Computed values

Formula & System & Theory & Remark & C_Q(¹⁷O) [MHz] \\
\hline
InGaZnO$_{4}$ in the amorphous phase & O atom (bonded to 1 In and 3 Zn; 3.28 Å from the defect) at an O vacancy (charge +2; the missing O was bonded to 1 In and 3 Zn; nearest metals Zn at 2.0 Å, Zn at 2.1 Å, In at 2.3 Å, Zn at 2.6 Å and In at 3.2 Å) & HSE06 on r2SCAN geometries & such values missed their lab check; a learned potential made the glass & -2.89 \\